Computed values

crystal  system  functional  remark  activation barrier from the separately adsorbed reactants [eV]
reaction Rh(C2H4)2(Cp)* + O* → Rh(cyclo[CCHCHCHCH])(C2H4)2* + OH* on Rh(211) precovered with 7.9 O per nm²  supercell area of 1.78 nm²  r2SCAN+rVV10//rev-vdW-DF2  the same calculation in rev-vdW-DF2 missed its lab check on clean surfaces' barriers; the layer rearranges into a higher form than its reference, and a lower one may exist; an adsorbate's ring lies on the surface, and has nearly left its metal; an adsorbed state may be short-lived; the slab's lower magnetic state isn't used  1.27